Formula; Symmetry; System; Method; Result; experiment
Mn3W2O12; P-3; -; PBE; "largest site-resolved magnetic moment 2.30 Bohr magnetons; spontaneous magnetization 0.17 T; E(lowest non-FM order) − E(FM) -32 meV per magnetic atom"; -
FeAl3; P42/mnm; compare: mixture; PBEsol; "V_0 (PBEsol) 15.24 Å3/atom; formation energy calculated with the PBEsol functional -0.323 eV/atom"; FeAl3 (C2/m): formation enthalpy = -112.1 kJ/mol, or -0.29054 eV/atom (298 K)
La2CoMnO6; P21/c; -; r²SCAN+U fit to orders; "magnon bandwidth from energy mapping 133 meV; Curie–Weiss temperature Θ_CW from exchange parameters fitted to magnetic orderings 379 K; spin-wave stiffness D from energy mapping 161 meV Å²"; -
Sc2FeIr3; P63/mmc; -; r2SCAN; volume per atom 16.1 Å3/atom; -
BaBeMn2O4; I-42m; -; a learned potential, on a structure that the potential relaxed and DFT didn't; "equilibrium volume V_0 from ML force field relaxation only (no DFT relaxation) 12.57 Å3/atom; ΔE_f with both energy and relaxation from an ML potential instead of DFT -2.385 eV/atom; ΔE_MLIP vs. competing phases (MLIP-relaxed, not DFT-relaxed) 173 meV atom⁻¹"; -
Bi2CuS3Cl; Cm; -; HSE06; calculated electronic band gap 1.22 eV; -
KMn2P2; Pnma; -; r2SCAN; enthalpy of formation -0.54 eV/atom; -
Li2CrH7; I4/mmm; -; r2SCAN; enthalpy of formation -0.11 eV/atom; -
TiV2C3; P-3m1; -; r2SCAN; net spin moment 0.00 μB/atom; -
3R-YCuO2; -; -; r2SCAN; "mean Li half-cell voltage on discharge to 0.05 V 1.51 V; Li storage capacity down to 0.05 V 223 mAh/g; ΔV/V_0 after Li uptake to a lower cutoff of 0.05 V 9 %"; -
Tl2WCl6; I4/mmm; -; r²SCAN+rVV10; calculated smallest direct band-gap energy E_g,dir 0.31 eV; -
LiMnP; Imma; -; r²SCAN+rVV10; volume per atom 15.9 Å3/atom; -